Calculated properties

formula	symmetry	case	functional	remark	result
low-density amorphous InGaZnO$_4$ (5.53 g/cm³)	-	Zn atom (neighbours O at 1.91, 1.96 and 2.17 Å; H at 1.59 Å; nearest metal In at 2.96 Å; 1.59 Å from the defect) at two interstitial H from a split H2 (charge 0; as one H on metal and a hydroxyl; the metals nearest to either H are Zn at 1.6 Å, Ga at 2.4 Å, Zn at 2.5 Å, Ga at 2.6 Å and Zn at 2.7 Å)	DFT (r2SCAN)	such values missed their lab check; a learned potential made the glass	⁶⁷Zn C_Q 37.0 MHz; quadrupolar asymmetry 0.42
ordered Sc$_{0.125}$Al$_{0.875}$N	#8	W at an interstitial site, ordered alloy, at the chemical-potential limit that minimizes the defect formation energy, μ_W = 0 eV referenced to the element	r2SCAN with HSE06 band edges	a lower state may be missing; not checked against measurements	E$_f$(q = -1, E$_F$ = E$_{VBM}$) 14.79 eV; E$_f$(q = -2, E$_F$ = E$_{VBM}$) 19.58 eV; E$_f$(q = -3, E$_F$ = E$_{VBM}$) 25.10 eV
α-cristobalite SiO$_2$ (101) with silanol number α$_{OH}$ = 4.9 nm⁻² (single silanols)	-	surface O atom (bonded to H and Si, and to V of the adsorbate; level with the adsorbate-free surface's top heavy atom) beside the adsorbed product of the step O-VO(OiPr)2* + H → O-VO(OiPr)* + iPrOH (earlier: VO(OiPr)3 binds at O-H and loses OiPr as iPrOH), at a coverage of 0.61/nm²	r2SCAN on r2SCAN+rVV10 geometries	the product may have lower forms	ground-state Bader charge of O -1.46 e; final-state Bader charge of O, including the core-hole charge -0.94 e
gaseous Pt(OH)(dmap)	-	name: (1-dimethylamino-2-propoxo)(hydroxo)platinum	G0W0@ωB97X-D3(BJ)//ωB97X-D3(BJ)	not checked against measurements	binding energy of occupied level 13, counted from the highest, with levels of like energy grouped 15.0 eV; binding energy of occupied level 14, counted from the highest, with levels of like energy grouped 15.2 eV; binding energy of occupied level 15, counted from the highest, with levels of like energy grouped 15.4 eV; binding energy of occupied level 16, counted from the highest, with levels of like energy grouped 15.9 eV; binding energy of occupied level 17, counted from the highest, with levels of like energy grouped 16.7 eV; binding energy of occupied level 18, counted from the highest, with levels of like energy grouped 17.2 eV